Calculated properties

Sc2GaTe in I41/amd | r2SCAN meta-GGA | formation energy from the elements: -1.0 eV atom⁻¹